Simulation summary

compound & symmetry & system & method & remark & result \\
\hline
chromium(II) chloride & #36 & - & PBEsol+DMFT & not the ground state & maximum long-time d-shell magnetic moment in the paramagnetic phase 3.961 Bohr magnetons; largest instantaneous d-electron local moment 4.013 Bohr magnetons \\
Mn4N & Pm-3m & +1.5% biaxial strain in the (110) plane & PBEsol+DMFT & - & maximum long-time d-shell magnetic moment in the paramagnetic phase 3.176 Bohr magnetons; largest instantaneous d-electron local moment 3.462 Bohr magnetons \\
Hf$_5$AlRh$_4$ & #123 & at 6 GPa & PBEsol+DMFT & - & maximum long-time d-shell magnetic moment in the paramagnetic phase 0.068 Bohr magnetons; largest instantaneous d-electron local moment 1.237 Bohr magnetons; m*/m$_{band}$ 1.049 \\
W3MoN4 & Fmm2 & - & PBEsol+DMFT & - & maximum long-time d-shell magnetic moment in the paramagnetic phase 0.130 Bohr magnetons; largest instantaneous d-electron local moment 1.709 Bohr magnetons; m*/m$_{band}$ 1.038 \\
Ca$_2$CoAlO$_6$ & #12 & - & PBEsol+DMFT & - & maximum long-time d-shell magnetic moment in the paramagnetic phase 1.829 Bohr magnetons; largest instantaneous d-electron local moment 2.228 Bohr magnetons \\